With r2SCAN, we obtain for Ta2Si2O8(SO4) [Cc] an average QTAIM charge of Ta of 3.14 e, an average QTAIM charge of Si of 3.35 e, an average QTAIM charge of S of 4.18 e and an average QTAIM charge of O of -1.43 e.
With r2SCAN, we obtain for Bi6 Br12 Ca5 O8 [Immm] an average QTAIM charge of Ca of 1.58 e, an average QTAIM charge of Bi of 1.88 e, an average QTAIM charge of O of -1.27 e and an average QTAIM charge of Br of -0.75 e.